- wurtzite gallium(III) nitride, Mn at the Ga position adjacent to the Ga vacancy, charge +2, spin 5/2, about Cs symmetry, nucleus: Ga with 4 N at 1.93 to 1.94 Å, 4.53 Å from the atom with the most spin, mean of 2 alike: DFT-HSE06 (remark: a state with opposed spins is lower; the ground state is unsure; the isotropic part lacks core polarization) isotropic hyperfine parameter a(⁶⁹Ga) -21.2 MHz, axial hyperfine coupling constant b of ⁶⁹Ga (with A∥ = a + 2b) -0.17 MHz